formula, case, method, remark, indium-115 quadrupolar coupling C_Q [MHz], EFG asymmetry parameter η
a-InZnO (In:Zn = 5:1), "In atom (bonded to 5 O; to 4 O without the defect; 2.65 Å from the defect) at interstitial H (charge +1; as a hydroxyl; nearest metals Zn at 2.4 Å, In at 2.7 Å, In at 2.8 Å, In at 3.0 Å and In at 3.5 Å)", r2SCAN meta-GGA, "such values missed their lab check, which had only other elements; a learned potential made the glass", -215, 0.26